{"compound": "Ga on As's site near the interface of Al2O3 on cation-terminated In0.5Ga0.5As(001)", "system": "0.7 Å into the In0.5Ga0.5As from interface 2, the lower cation-terminated (001) face of In0.5Ga0.5As against Al2O3, at a site bonded to 2 Ga + 2 In", "method": "HSE06", "remark": "one site in one model; a metastable level; includes a wider rearrangement of the stack; the defect moves or rebonds away from this site; not converged with the cell's size; this method missed its lab check", "ε(+1/0) − E_VBM, In0.5Ga0.5As [eV]": 0.40, "energy from the +1/0 defect transition level up to the In0.5Ga0.5As CBM [eV]": 0.12, "defect level (+1/0) above EV of a-Al2O3 [eV]": 2.33, "EC − Et (+1/0, a-Al2O3) [eV]": 3.11}